DFT results

Crystal, Functional, C-H distance in the transition state (breaking bond) [Å], Magnitude of the transition state's imaginary frequency (rigid slab) [cm-1], Net Bader charge on the adsorbate in the transition state [e], Zero-point correction to the forward barrier [eV]
cyclo[C(C)CHCHCHCH]_ads → cyclo[C(C)CCHCHCH]_ads + H_ads at the ruthenium (0001) surface, rev-vdW-DF2, 1.65, 859, -0.94, -0.17